DFT results

cubic HgPtNbLi (space group F-43m, no. 216) by r2SCAN => hole effective mass (harmonic mean over directions) 0.284 m_0